DFT results

Calculations on a tellurium atom occupying an iodine lattice site (site 1 of 2) in sodium thallium bismuth iodide NaTl2BiI6 (space group R3, rhombohedral) (1 in every 18 substituted) with HSE06 yield a calculated widest gap near the Fermi level of 1.715 eV, a calculated gap between filled and empty levels of 0.995 eV, a net spin moment of the cell of 1 μB and a largest spin moment on one atom of 0.459 μB.